{"compound": "CoRu2", "space_group": "P-3m1, #164", "method": "DFT (r2SCAN)", "formation energy [eV per atom]": 0.11}
{"compound": "L10 MnGa", "method": "DFT (r2SCAN)", "formation energy [eV per atom]": -0.23}
{"compound": "Cr5C2Se", "space_group": "P1", "method": "DFT (r2SCAN)", "volume per atom [Å3/atom]": 12.5}
{"compound": "TiTa2AgZnSn2Ge", "space_group": "Pbcm", "method": "DFT (r2SCAN)", "magnetic moment per atom [μB per atom]": 0.00}
{"compound": "3R graphite (carbon)", "system": "without spin polarization", "method": "r2SCAN+rVV10", "formation energy [eV per atom]": 0.00, "measured": "C (diamond, Fd-3m): formation enthalpy 1.895 kJ/mol (298 K, relative to graphite)"}
{"compound": "Tl2W2O7", "space_group": "P-1, #2", "method": "DFT (r2SCAN)", "magnetic moment per atom [μB per atom]": 0.00}
{"compound": "Zn3Mo2N4", "space_group": "P63mc", "method": "DFT (r2SCAN)", "volume per atom [Å3/atom]": 11.0}
{"compound": "Sc7Nb2B6O6", "space_group": "P-3m1, #164", "method": "DFT (r2SCAN)", "K0 [GPa]": 213}
{"compound": "SrCaMoO5", "space_group": "C2, #5", "method": "DFT (r2SCAN)", "formation energy [eV per atom]": -2.81}
{"compound": "Ba2CuTe3", "space_group": "Pnma, #62", "method": "DFT (r2SCAN)", "magnetic moment per atom [μB per atom]": 0.00}
{"compound": "TiVGe", "space_group": "I4/mmm", "method": "revTPSS", "magnetic moment per atom [μB per atom]": 0.00}
{"compound": "Ba2Sr4PbBiON", "space_group": "Pmmm, #47", "method": "r2SCAN+rVV10", "K0 [GPa]": 45}